DFT results

VCu7 (Fm-3m) / r2SCAN+rVV10 / density of electronic states g(E) within roughly 0.2 eV on either side of the Fermi level 0.436 states/eV per atom / DOS spin polarization near E_F -2.46 % / maximum atom-resolved spin moment 2.257 μB
In2NiLaSi (Imm2, no. 44), constrained to the LaPdIn2Si lattice / HISS / density of electronic states g(E) within roughly 0.2 eV on either side of the Fermi level 0.198 states/eV per atom
Rh5Ti (Cmmm, no. 65), at 5 gigapascals / vdW-DF3-opt2 / density of electronic states g(E) within roughly 0.2 eV on either side of the Fermi level 1.068 states/eV per atom
AuRb2Br3Cl (Amm2, no. 38) / MS-B86bl / density of electronic states g(E) within roughly 0.2 eV on either side of the Fermi level 0.489 states/eV per atom